Calculations on In<sub>3</sub>RhBa (Cmmm) with r2SCAN yield a formation energy per atom of -0.54 eV/atom.
Calculations on Zr5Ge3 (I4/mcm) with r2SCAN yield an absorptive part ε<sub>2</sub> of the interband dielectric function averaged from 800 to 2500 nm of 32.
Calculations on ZnPd<sub>5</sub>Si (P4/mmm) with r2SCAN yield an intensity reflection coefficient at 450 nm of 59 %, an intensity reflection coefficient at 550 nm of 56 %, an intensity reflection coefficient at 633 nm of 58 % and an intensity reflection coefficient at 650 nm of 59 %.
With r2SCAN, we obtain for In<sub>2</sub>RhSc (Cmcm) an intensity reflection coefficient at 450 nm of 56 %, an intensity reflection coefficient at 550 nm of 55 %, an intensity reflection coefficient at 633 nm of 54 % and an intensity reflection coefficient at 650 nm of 55 %.